First-principles data

Q: What does RPBE + harmonic transition-state theory on rescaled r2SCAN geometries and vibrations give for migration of the fluorine interstitial in Ti2CN in I4_1/amd (at rest F takes a site of N and pushes that atom out, in the fastest direction, along [001], under 1 bar of F2, as if the solution stayed dilute and no compound formed) (remark: not checked against measurements; the lowest interstitial has a host atom off its site, which may take a high barrier to reach; in the undisturbed crystal it would dissolve less, bind to vacancies much more strongly and perhaps move faster; reaching this path from the most stable site may cost more)?
A: The log10 permeability in atoms/(m·s) at 100 °C is -29.3, the log10 permeability in atoms/(m·s) at 400 °C is -8.3 and the log10 permeability in atoms/(m·s) at 800 °C is 1.4.

Q: What does PBEsol + harmonic transition-state theory on rescaled r2SCAN geometries and vibrations give for migration of the carbon interstitial in WN in Pm-3m (on the way C takes a site of N and pushes that atom out, under 1 bar each of CH4 and H2, as if the solution stayed dilute and no compound formed) (remark: not checked against measurements; a lower path may have been missed; reaching this path from the most stable site may cost more)?
A: The log10 permeability in atoms/(m·s) at 100 °C is -61.5 and the log10 permeability in atoms/(m·s) at 400 °C is -21.5.

Task: estimate the RPBE + harmonic transition-state theory on rescaled r2SCAN geometries and vibrations result for migration of the boron interstitial in Au in Fm-3m (under 1 bar each of B2H6 and H2, as if the solution stayed dilute and no compound formed) (remark: the same calculation in r2SCAN missed its lab check on diffusivities).
Answer: log10 permeability in atoms/(m·s) at 100 °C -3.5, log10 permeability in atoms/(m·s) at 400 °C 10.5 and log10 permeability in atoms/(m·s) at 800 °C 17.2

Q: What does r2SCAN+rVV10 + harmonic transition-state theory on rescaled r2SCAN geometries and vibrations give for migration of the chlorine interstitial in TiAl in P4/mmm (in the fastest direction, along [001], under 1 bar each of HCl and H2, as if the solution stayed dilute and no compound formed) (remark: not checked against measurements; run without spin, though r2SCAN would give the crystal moments)?
A: The log10 permeability in atoms/(m·s) at 100 °C is -44.5, the log10 permeability in atoms/(m·s) at 400 °C is -16.7 and the log10 permeability in atoms/(m·s) at 800 °C is -3.8.